First-principles data

DFT (PBEsol) gives GaAlCuS₃Br in Cm (shear strain of +4.5% between the [001] and [010] directions) (remark: without LO-TO splitting) a highest zone-center phonon of 449 cm⁻¹. DFT (PBEsol) gives KHClI in Pm a lowest optical phonon at the zone centre (negative if imaginary) of 45.46 cm⁻¹, a mean electronic relative permittivity of 2.589 and a long-wavelength refractive index (mean over directions) of 1.609. vdW-DF3-opt1 gives Sc3HfZr2Ni6 in C2/m (-1% biaxial strain in the (001) plane) a density of states within about 0.4 eV of the Fermi level of 0.885 states/eV per atom. PET-OMat-S+D3(BJ) (machine-learned potential) gives GaIn₃Se₃S in R3m (external pressure of 3 GPa) (remark: without LO-TO splitting) a highest zone-center phonon of 284 cm⁻¹.